Calculated properties

We ran r2SCAN+rVV10 on NaOH·H2O [Pbca] and found that its D_calc is 1.89 g/cm3 and its E_coh per atom is 3.60 eV atom⁻¹. When it is measured, the density is 1710 kg/m³.
We ran r²SCAN on Ag6HgAl6O13 [R-3] and found that its D_calc is 6.84 g/cm3, its signed distance to the hull of all other phases (positive above) is 49 meV/atom and its E_coh per atom is 4.92 eV atom⁻¹.
We ran r2SCAN+rVV10 on ordered Ga0.2Al0.8As [P21] and found that its D_calc is 4.04 g/cm3, its signed distance to the hull of all other phases (positive above) is 10 meV/atom and its E_coh per atom is 3.90 eV atom⁻¹.
When Sc6B8NF [R3m] is calculated with r²SCAN, the D_calc is 3.81 g/cm3, the signed distance to the hull of all other phases (positive above) is 41 meV/atom, the E_coh per atom is 6.23 eV atom⁻¹ and the electronic DOS g(EF) is 0.28 per eV per atom.
We ran r²SCAN on La16Au23Al7SiI [P1] and found that its D_calc is 10.06 g/cm3, its signed distance to the hull of all other phases (positive above) is 49 meV/atom, its E_coh per atom is 4.45 eV atom⁻¹ and its electronic DOS g(EF) is 0.61 per eV per atom.
When Ag6MgF12 [R-3] is calculated with r²SCAN, the D_calc is 5.58 g/cm3, the signed distance to the hull of all other phases (positive above) is 25 meV/atom, the E_coh per atom is 3.22 eV atom⁻¹ and the electronic DOS g(EF) is 0.34 per eV per atom.
We ran r2SCAN+rVV10 on (As4SeS2)(As4S3)2 [Cm] and found that its D_calc is 3.73 g/cm3, its signed distance to the hull of all other phases (positive above) is 16 meV/atom and its E_coh per atom is 3.17 eV atom⁻¹.
We ran r²SCAN on W4Ga [Fmmm] and found that its D_calc is 16.76 g/cm3, its E_coh per atom is 6.91 eV atom⁻¹ and its electronic DOS g(EF) is 0.367 per eV per atom.
We ran HSE06+D3 on Ru5Os3PdPt [R-3m] and found that its D_calc is 17.16 g/cm3 and its signed distance to the hull of all other phases (positive above) is 10 meV/atom.
When VAs2 [I4/mcm] is calculated with r²SCAN, the D_calc is 6.83 g/cm3, the signed distance to the hull of all other phases (positive above) is 104 meV/atom, the E_coh per atom is 3.81 eV atom⁻¹ and the electronic DOS g(EF) is 0.24 per eV per atom.
When Ta2MoAs [P4/nmm] is calculated with r2SCAN+rVV10, the D_calc is 13.07 g/cm3, the signed distance to the hull of all other phases (positive above) is 93 meV/atom, the E_coh per atom is 6.72 eV atom⁻¹ and the electronic DOS g(EF) is 0.35 per eV per atom.
When NaSnP [P3m1] is calculated with r2SCAN+rVV10, the D_calc is 3.77 g/cm3, the signed distance to the hull of all other phases (positive above) is 8 meV/atom and the E_coh per atom is 3.10 eV atom⁻¹.
We ran r²SCAN on SrCu7O12 [Im-3] and found that its D_calc is 6.29 g/cm3, its signed distance to the hull of all other phases (positive above) is 58 meV/atom, its E_coh per atom is 4.00 eV atom⁻¹ and its electronic DOS g(EF) is 0.40 per eV per atom.
We ran r2SCAN+D4 on YBi4Te2 [R-3m] and found that its D_calc is 8.02 g/cm3, its signed distance to the hull of all other phases (positive above) is 46 meV/atom and its electronic DOS g(EF) is 0.38 per eV per atom.
We ran r2SCAN+rVV10 on Ga4Si9P10Te3 [P42/mmc] and found that its D_calc is 4.05 g/cm3, its E_coh per atom is 3.94 eV atom⁻¹ and its electronic DOS g(EF) is 0.071 per eV per atom.
When Hg3Ti5Br10 [P3m1] is calculated with rev-vdW-DF2, the D_calc is 6.34 g/cm3 and the signed distance to the hull of all other phases (positive above) is 23 meV/atom.
When Hf7Ir2Te2 [Imm2] is calculated with r²SCAN, the D_calc is 13.26 g/cm3, the signed distance to the hull of all other phases (positive above) is 69 meV/atom, the E_coh per atom is 6.45 eV atom⁻¹ and the electronic DOS g(EF) is 0.74 per eV per atom.
When CuGa3O5 [P21/m] is calculated with r2SCAN+U+rVV10, the D_calc is 6.09 g/cm3 and the signed distance to the hull of all other phases (positive above) is 21 meV/atom.
We ran r²SCAN on Ni7Pd5 [C2/m] and found that its D_calc is 10.32 g/cm3, its signed distance to the hull of all other phases (positive above) is 68 meV/atom, its E_coh per atom is 4.37 eV atom⁻¹ and its electronic DOS g(EF) is 0.92 per eV per atom.
We ran r²SCAN on MoBe2 [Fd-3m] and found that its D_calc is 6.09 g/cm3, its signed distance to the hull of all other phases (positive above) is -107 meV/atom, its E_coh per atom is 4.74 eV atom⁻¹ and its electronic DOS g(EF) is 0.16 per eV per atom. As measured, MoBe2 (P63/mmc) has a density of 6.058 g/cm³ (X-ray density).
We ran r2SCAN+rVV10 on (CO2)5(BCl3) [P1] and found that its D_calc is 1.65 g/cm3, its signed distance to the hull of all other phases (positive above) is 23 meV/atom and its E_coh per atom is 5.38 eV atom⁻¹.
We ran r²SCAN on Y2NiZn [Amm2] and found that its D_calc is 5.76 g/cm3, its signed distance to the hull of all other phases (positive above) is 38 meV/atom, its E_coh per atom is 3.93 eV atom⁻¹ and its electronic DOS g(EF) is 0.85 per eV per atom.
When Ir4Cu2Ga9 [P31m] (treated as non-magnetic) is calculated with r²SCAN, the D_calc is 10.79 g/cm3, the E_coh per atom is 4.50 eV atom⁻¹ and the electronic DOS g(EF) is 0.256 per eV per atom.
When Ca3Ga3TaSi2O14 [P321] is calculated with r²SCAN, the D_calc is 4.64 g/cm3, the signed distance to the hull of all other phases (positive above) is 4 meV/atom and the E_coh per atom is 6.03 eV atom⁻¹. In the lab, Ca3Ga3TaSi2O14 (P321) shows a density of 4.63 g/cm³ (langasite type, single crystal, 298 K).